Computed values

hexagonal TaWS₂Se₂ (P6̄m2), -1.5% (0001) biaxial strain; PBE+D3(BJ); electronic density of states near the Fermi level (within about 0.2 eV): 0.435 states/eV per atom; strain energy per atom: 7.112 meV atom⁻¹; avg. in-plane stress (+ = tension): -3.934 GPa
CuInSn (I4mm); DFT (PBE) (remark: doubtful); electronic density of states near the Fermi level (within about 0.2 eV): 0.492 states/eV per atom; mean Fermi speed: 9.580 10⁵ m/s
orthorhombic Ni₃AgCu₂In₂ (Pmm2); MS2; electronic density of states near the Fermi level (within about 0.2 eV): 0.598 states/eV per atom
hexagonal gallium(III) antimonide (P6₃/mmc); PW91; electronic density of states near the Fermi level (within about 0.2 eV): 0.571 states/eV per atom; mean Fermi speed: 9.532 10⁵ m/s
hexagonal hafnium(III) nitride (P6₃/mmc); DFT (PBE); electronic density of states near the Fermi level (within about 0.2 eV): 0.370 states/eV per atom
tetragonal Ca₂TaSnO₆ (P4/mmm), under 2.5 GPa; DFT (LDA); electronic density of states near the Fermi level (within about 0.2 eV): 0.406 states/eV per atom
SnS2 (P63/mmc); DFT (LDA) (remark: doubtful); electronic density of states near the Fermi level (within about 0.2 eV): 0.207 states/eV per atom
orthorhombic MoWO₅ (Amm2); DFT (PBE); electronic density of states near the Fermi level (within about 0.2 eV): 0.314 states/eV per atom
trigonal Ba₂CrMnO₆ (P3̄m1); DFT (PBE); electronic density of states near the Fermi level (within about 0.2 eV): 0.455 states/eV per atom; spin polarization around the Fermi energy: 78.08 %; highest spin magnetic moment among all atomic sites: 2.240 μ_B
monoclinic Co₃Ni₃GeSi₂ (Pm); DFT (LDA); electronic density of states near the Fermi level (within about 0.2 eV): 0.925 states/eV per atom; spin polarization around the Fermi energy: -24.73 %; highest spin magnetic moment among all atomic sites: 0.508 μ_B
monoclinic V₃Mn₃Pb₂ (Pm), same cell size and shape as V₃Mn₃Sn₂; DFT (PBE) (remark: doubtful); electronic density of states near the Fermi level (within about 0.2 eV): 0.763 states/eV per atom; spin polarization around the Fermi energy: 12.77 %; highest spin magnetic moment among all atomic sites: 1.848 μ_B
trigonal WMoN₂ (P3m1); RPBE; electronic density of states near the Fermi level (within about 0.2 eV): 0.669 states/eV per atom
rhombohedral LaY (R3m); DFT (r2SCAN); electronic density of states near the Fermi level (within about 0.2 eV): 1.442 states/eV per atom
hexagonal LaAg₂ (P6/mmm); MS2; electronic density of states near the Fermi level (within about 0.2 eV): 0.825 states/eV per atom
hexagonal ReSSe (P6₃mc); r2SCAN+rVV10; electronic density of states near the Fermi level (within about 0.2 eV): 0.702 states/eV per atom
CoZn (P-6m2), +2.25% biaxial strain in the (0001) plane, other dimensions held; WC; electronic density of states near the Fermi level (within about 0.2 eV): 1.151 states/eV per atom; mean Fermi speed: 2.552 10⁵ m/s; spin polarization around the Fermi energy: -63.76 %; highest spin magnetic moment among all atomic sites: 1.377 μ_B
orthorhombic titanium monosilicide (Cmmm); WC; electronic density of states near the Fermi level (within about 0.2 eV): 0.536 states/eV per atom
tetragonal tantalum disilicide (I4/mmm); DFT (LDA); electronic density of states near the Fermi level (within about 0.2 eV): 0.275 states/eV per atom; mean Fermi speed: 7.634 10⁵ m/s
CuSn2ZnO4 (P4mm); MS2; electronic density of states near the Fermi level (within about 0.2 eV): 0.208 states/eV per atom
hexagonal LaHg₂ (P6/mmm), ε_biax = -3% in the (0001) plane, all other strains zero; DFT (r2SCAN); electronic density of states near the Fermi level (within about 0.2 eV): 0.719 states/eV per atom; mean Fermi speed: 5.018 10⁵ m/s; strain energy per atom: 30.57 meV atom⁻¹; avg. in-plane stress (+ = tension): -6.611 GPa
NbSSe, 2D sheet; AM05; electronic density of states near the Fermi level (within about 0.2 eV): 0.918 states/eV per atom
rhombohedral HfZrC₂ (R3̄m), +1.6% (112̄0) biaxial strain; WC; electronic density of states near the Fermi level (within about 0.2 eV): 0.151 states/eV per atom; mean Fermi speed: 5.924 10⁵ m/s
monoclinic MnFe₃B₄ (Pm), ε_biax = +2% in the (001) plane, all other strains zero; DFT (PBEsol); electronic density of states near the Fermi level (within about 0.2 eV): 0.635 states/eV per atom; spin polarization around the Fermi energy: -66.34 %; highest spin magnetic moment among all atomic sites: 1.639 μ_B; avg. in-plane stress (+ = tension): 13.43 GPa
PbGe3 (R3m); rev-vdW-DF2; electronic density of states near the Fermi level (within about 0.2 eV): 0.170 states/eV per atom; mean Fermi speed: 6.186 10⁵ m/s